DFT results

DD-PBE0 on HSE06 geometries run on zinc-blende silicon carbide, Mo substituting for Si, 3C polytype, charge +1, spin 1/2, about D2d symmetry, nucleus: Si with 4 C at 1.88 to 1.89 Å, 6.18 Å from the atom with the most spin, mean of 8 alike finished: N↑ − N↓ in the atom's Voronoi cell = 0.001 electrons
HSE06 on r2SCAN geometries run on amorphous InZnO_x (In/Zn = 1/1), O atom (bonded to 3 In and 1 Zn; 3.47 Å from the defect) at an O vacancy (charge +2; the missing O was bonded to 3 In and 1 Zn; nearest metals In at 2.0 Å, Zn at 2.2 Å, In at 2.4 Å, In at 2.5 Å and In at 3.5 Å) (remark: such values missed their lab check; a learned potential made the glass) finished: C_Q(¹⁷O) = 1.80 MHz
HSE06 on r2SCAN geometries run on amorphous indium gallium zinc oxide with an atomic ratio of In:Ga:Zn = 1:2:1, O atom (bonded to 1 In, 2 Ga and 1 Zn at 1.88 to 2.21 Å), pristine, quenched model 6 (remark: such values missed their lab check; a learned potential made the glass; the sign means little, as η is near 1) finished: C_Q(¹⁷O) = -2.52 MHz
HSE06 run on h-boron nitride (space group P63/mmc), N–B defect pair (N_B–B_N), at the measured lattice, charge +1, spin 1/2, about Cs symmetry, nucleus: B with 3 N at 1.39 to 1.55 Å, 2.45 Å from the atom with the most spin (remark: in a test radical the isotropic part was over 25% off the all-electron value) finished: smallest-magnitude ¹¹B A-tensor principal component = -6.74 MHz, boron-11 HFC principal value (second largest in magnitude) = -9.35 MHz, largest-magnitude principal value of A(¹¹B) = -12.2 MHz, part of the ¹¹B hyperfine constant a_iso due to core-electron spin polarization = -0.24 MHz
optB88-vdW//rev-vdW-DF2 run on MoI on Si-precovered (11.8 nm⁻²), Si-terminated Mo3Si(110), slab cell with a surface area of 1.35 nm² (remark: the same calculation in rev-vdW-DF2 missed its lab check on clean surfaces; the surface itself rearranges) finished: energy of formation from Mo(s), HI(g) and H2(g) = -1.41 eV, change in E_ads with respect to the pristine surface (positive = less strongly bound) = -0.37 eV
r2SCAN+rVV10 run on initially bare GaAs(110), after adsorbing 4.4 H per nm², reaction H(g) → H(surface), 1.35 nm² cell (remark: this method missed its lab check on metals) finished: average ΔE of reaction over the coverage range from zero to the present coverage = -2.50 eV
PBEsol on rescaled r2SCAN geometries run on AlSc (space group Pm-3m), bound B–vacancy pair, with the vacancy on the Al site,, 8 Sc and 6 Al around the boron atom (remark: not checked against measurements) finished: ZPE-uncorrected E_bind(B_i–vacancy) with attraction taken as positive = 0.97 eV, B–vacancy binding energy (relative to interstitial B, positive for attraction, with r2SCAN ZPE correction) = 1.04 eV
DD-r2SCAN run on α-germanium, S–Al defect pair (S_Ge–Al_Ge), lowest-energy configuration for each charge state finished: (0/1-) charge transition level above the VBM = 0.60 eV, dε(0/-1)/dP, referenced to the VBM = -7 meV/GPa, pressure coefficient of the (0/-1) transition level relative to the conduction band, as depth below the CBM = 56 meV/GPa
harmonic transition-state theory on rev-vdW-DF2 run on splitting of surface-bound SiH3N(CH3)2 into adsorbed SiH2N(CH3)2 and one hydrogen adatom on the silicon-terminated (111) face of NiSi2 precovered with 8.7 chlorine atoms per square nanometer, slab cell with a surface area of 1.15 nm² (remark: this method missed its lab check on clean surfaces' barriers; the surface itself rearranges; the layer rearranges into a higher form than its reference, and a lower one may exist; may be too fast, as any rise to the separated fragments isn't counted) finished: log10 of the forward rate coefficient in s⁻¹ at 200 °C = -2.5, log10 of the forward rate coefficient in s⁻¹ at 300 °C = -0.1, log10 of the forward rate coefficient in s⁻¹ at 400 °C = 1.6, log10 of the reactive uptake coefficient at 300 °C, excluding site blocking by the layer = -13.2
r2SCAN+rVV10 on rev-vdW-DF2 geometries run on (111) face of bare palladium, ordered monolayer of the phosphonic acid C4H11O3P (R-PO(OH)2 → RPO3H* + ½ H2, R = butyl) (remark: this kind of calculation missed its lab check; r2SCAN+rVV10's magnetism here may be an artefact) finished: packing density with the lowest energy per molecule among 3.81, 4.36 and 5.09 = 3.81 molecules/nm²
PBEsol ΔSCF on HSE06 geometries run on amorphous InGaZn4O7 with an amorphous HfO2 overlayer, O atom (bonded to 1 Zn at 1.93 Å and 2 Hf at 2.00 to 2.16 Å; 3.5 Å from the defect's centre; 1.2 Å into the amorphous HfO2 from the interface) at an O vacancy (charge +2; 2.0 Å into the amorphous InGaZn4O7 from the interface) in a stack (remark: atoms' shifts narrowly missed their lab check; one small model of the interface; includes a wider rearrangement of the stack; atoms move off their sites) finished: O 1s core-level shift relative to the same atom in the defect-free structure = 1.12 eV, contribution of initial-state effects to the oxygen 1s XPS shift compared with the same atom without the defect = 1.12 eV, final-state relaxation contribution to the O 1s BE shift vs. the same atom with no defect = 0.00 eV
harmonic transition-state theory on r2SCAN+rVV10//rev-vdW-DF2 run on CH3N(CH3)CHCH(ads) → CH3N(CH2)CHCH(ads) + H(ads) on CoSi2(110) with mixed Co/Si termination (remark: the same calculation in rev-vdW-DF2 missed its lab check on barriers) finished: log10 of the forward rate coefficient in s⁻¹ at 200 °C = 3.6, log10 of the forward rate coefficient in s⁻¹ at 300 °C = 5.1, log10 of the forward rate coefficient in s⁻¹ at 400 °C = 6.2, log₁₀(k_−1/s⁻¹), reverse step, per site with θ = 1 for each reacting adsorbate, T = 300 °C = 5.5